1. cubic Ti3GaN4 [Pm-3m]: r2SCAN crystal density 5.84 g/cc, signed distance to the hull of all other phases (positive above) 238 meV atom⁻¹, cohesion energy 5.89 eV per atom, DOS at the Fermi level 0.41 per eV per atom